DFT results

Compound & Space group & System & Theory & Remark & Highest-frequency Γ mode without LO–TO splitting [cm^-1] \\
\hline
TlLaNa₂I₆ & R3 & at p = 2 GPa & r2SCAN & without LO-TO splitting & 173 \\
W₃Si₄ & I4/mmm & - & PBEsol & without LO-TO splitting & 440 \\
YAgO2 & P63/mmc & at 8 GPa & r2SCAN & without LO-TO splitting & 702 \\
Pt₉TiHf₂ & P-3m1 & -2.25% biaxial strain parallel to (0001), zero out-of-plane strain & PET-OMAD-S (machine-learned potential) & without LO-TO splitting & 220 \\
CaMgAgY & F-43m & - & PET-OMat-S (machine-learned potential) & without LO-TO splitting & 216 \\
CoBa₃O₆ & C2/m & - & PBEsol & without LO-TO splitting & 641 \\
Ga₃La₂Eu & P4/mmm & - & r2SCAN & without LO-TO splitting & 125 \\
ScYSrTe₄ & P2/m & +2.4% biaxial strain parallel to (001), zero out-of-plane strain & HSE06 & without LO-TO splitting & 219 \\
Nb₃Ge₅As & C2 & - & PET-OMat-S (machine-learned potential) & without LO-TO splitting & 249 \\
Ca₃PI₃ & Pm & keeping the Cd₃PI₃ lattice & r2SCAN & without LO-TO splitting & 332 \\
ZnNiBa & P-6m2 & - & PET-OMat-S (machine-learned potential) & without LO-TO splitting & 172 \\
Zn₄ScMg & Pmmm & - & r2SCAN & without LO-TO splitting & 247 \\